DFT results

We ran HSE06@PBE on the bismuth selenochloride (001) surface (No. 62) (7.5 Å thick film) and found that its electron affinity χ is 3.85 eV.